Formula & Symmetry & Method & Bulk modulus [GPa] \\
\hline
CuRu$_2$Hf$_3$ & P4/mmm & DFT-PBEsol & 182 \\